CaRh3SnGe (P-6m2); PET-OMat-S (machine-learned potential); shear modulus (Hill average): 52.73 GPa; Young's modulus (Hill average): 137.5 GPa; elastic constant C11: 154.7 GPa; elastic constant C12: 71.00 GPa; elastic constant C13: 97.65 GPa; elastic constant C33: 259.7 GPa
OsPdP (F$\bar{4}$3m), at the lattice parameters of OsPdAs; r2SCAN+SOC; calculated band gap: 0.0 eV
K$_{2}$GaYO$_{4}$ (P2/m), at the lattice parameters of K$_{2}$GaInO$_{4}$; HSE06 (remark: without LO-TO splitting); highest zone-center phonon: 592 cm⁻¹
Te$_{2}$Se (P6$_{3}$mc), at a pressure of 1.5 GPa; r2SCAN+D3(BJ) (remark: without LO-TO splitting); highest zone-center phonon: 208 cm⁻¹
TaRuIrRh (Pmmm), at the lattice parameters of TaRuIrCo; GGA-PBEsol; electron-phonon coupling constant λ: 0.310; electrons' mean free path at 300 K: 11.76 nm
KMgAgTe$_{2}$ (I$\bar{4}$m2); GGA-PBEsol; highest zone-centre vibration of the computed cell: 256.8 cm⁻¹
VW (Pm$\bar{3}$m); optB88-vdW; formation energy: -0.1 eV per atom
CdAlSiN$_{3}$ (P2$_{1}$), biaxially strained by +1.5% in the (100) plane; HSE06; calculated smallest direct gap: 3.999 eV; energy relative to the unstrained cell: 6.126 meV/atom; mean in-plane stress, positive in tension: 5.749 GPa